Computed values

formula & system & method & remark & ⁶⁷Zn C_Q [MHz] \\
\hline
amorphous ternary oxide containing gallium and zinc in a mole ratio of 1 to 1 & Zn atom (bonded to 4 O; 3.52 Å from the defect) at interstitial H (charge -1; as H on metal; nearest metals Zn at 1.6 Å, Ga at 1.8 Å, Zn at 2.4 Å, Ga at 3.0 Å and Zn at 3.1 Å) & LAK on r²SCAN geometries & such values missed their lab check; a learned potential made the glass; usually not the lowest form at this charge & 22.3 \\
amorphous ternary oxide containing indium and zinc in a mole ratio of 1 to 5 & Zn atom (bonded to 4 O; 3.04 Å from the defect) at interstitial H (charge -1; as a hydroxyl; nearest metals Zn at 2.3 Å, Zn at 2.5 Å, Zn at 2.5 Å, Zn at 2.5 Å and In at 2.8 Å) & HSE06 on r²SCAN geometries & such values missed their lab check; a learned potential made the glass; it may ionize in a larger cell; metals trap two of the electrons, and in HSE06 such forms are almost never as stable as charge +1; includes a lasting rearrangement of the glass & 14.9 \\
amorphous ternary oxide containing gallium and zinc in a mole ratio of 1 to 5 & Zn atom (bonded to 4 O at 1.95 to 2.08 Å) (the lower in coupling of 2 such), defect-free, quenched sample 5 & HSE06 on r²SCAN geometries & such values missed their lab check; a learned potential made the glass & 12.1 \\